First-principles data

Calculations on Y3Sb2S (P-3m1) with MVS yield an electronic density of states near the Fermi level (within about 0.2 eV) of 0.265 states/eV per atom.

Calculations on a neutral Au vacancy (next to 5 In and 3 Sn) in Au4In4Sn3Sb (P1, no. 1) (36-atom cell) with HSE06 yield an electronic density of states near the Fermi level (within about 0.4 eV) of 0.349 states/eV per atom.

Calculations on Mn9SiGe2 (P-3m1, no. 164) with LDA yield an electronic density of states near the Fermi level (within about 0.4 eV) of 1.571 states/eV per atom, a spin polarization near the Fermi level of 24.03 % and a maximum local spin moment of 1.828 Bohr magnetons.

With PBEsol, we obtain for Cr2Co (I4/mmm) a mean atomic volume of 11 A^3/atom.

Calculations on Li substituting for Mg in MgLa2Pd3As4 (P-4m2) (1 in 4) with MACE-MPA-0 (machine-learned potential) yield an energy of substitution of -0.4 eV.

Calculations on MgCdZnTe3 (Imm2, no. 44) with HSE06 yield a formation energy per atom of -0.7 eV/atom.

Calculations on IrNi3 (P4/mmm, no. 123) with HSE06 (remark: doubtful: the cells may be in different spin or electronic states, so their differences needn't come from the stated change) yield a net magnetic moment μ of 0.8 μB/atom.

Calculations on the (100) surface of Co3Ga (I4/mmm) (3.6 Å film) with r²SCAN+rVV10 yield a net magnetic moment μ of 1.3 μB/atom.

Calculations on an Al-for-Hg substitution (next to 1 S and 3 Se) in ordered Cd0.5Hg0.5S0.5Se0.5 (P3m1, no. 156) (25% Al) with r²SCAN yield a unit cell dimension a of 4.266 Å, a c lattice constant of 13.73 Å, an average distance from the dopant site to its 4 nearest neighbors of 2.481 Å and a volumetric strain based on volume per atom of -1.397 %.

Calculations on Cs2CaClI3 (Immm, no. 71) with SevenNet-l3i5 (machine-learned potential) yield a formation energy per atom of -1.9 eV/atom.

Calculations on Ta2NiSi2 (1 0 0) (C2/m, no. 12) (8.3 Å film) with r²SCAN yield a work function of 4.4 eV.

Calculations on Ru2IrCo4 (11-20) (R3m, no. 160) (5.2 Å film) with PBEsol yield an average nearest-neighbour interatomic distance of 2.377 Å, a vertical distance between the film's topmost and bottommost nuclei of 3.797 Å and a min. internuclear distance of 2.307 Å.